Calculated properties

PBEsol run on ZrTi₃N₄ in Pm3̄m, #221, neutral missing Zr atom, 32-atom supercell finished: density of states within about 0.4 eV of the Fermi level = 0.395 states/eV per atom